Calculated properties

## ZrTiY [P3m1]
r2SCAN results
heat of formation: 0.27 eV per atom

## ZrTiSi$_{2}$ [C2/m]
PBEsol results
heat of formation: -0.58 eV per atom

## CaRu2S6 [P-31m]
LDA results
remark: doubtful: it includes the strain energy of another functional's geometry
heat of formation: -0.79 eV per atom

## Mn2OsSi [F-43m]
OFR2 results
remark: not the ground state
heat of formation: -0.33 eV per atom

## Al$_{4}$InAs$_{4}$Sb [Imm2]
r2SCAN results
heat of formation: -0.48 eV per atom

## Zn$_{3}$Hg$_{3}$Se$_{2}$S$_{2}$Te$_{2}$ [Cm]
PBEsol results
heat of formation: -0.36 eV per atom

## Ta4GeSn3 [P-43m]
rev-vdW-DF2 results
heat of formation: 1.52 eV per atom

## In$_{3}$Ir$_{2}$TiZr$_{2}$ [Amm2]
r2SCAN results
heat of formation: -0.68 eV per atom

## SnCuLiMgSe$_{4}$ [I$\bar{4}$]
PBEsol+D3(BJ) results
heat of formation: -0.66 eV per atom

## AcLi$_{2}$BSe$_{2}$S$_{2}$ [Fmm2]
PET-OMat-S+D3(BJ) (machine-learned potential) results
heat of formation: -1.32 eV per atom

## MgHg$_{3}$SeTe$_{3}$ [Pmm2]
SOGGA results
heat of formation: -0.27 eV per atom

## Ca$_{3}$S$_{2}$Te [P$\bar{3}$m1]
PBEsol results
heat of formation: -2.00 eV per atom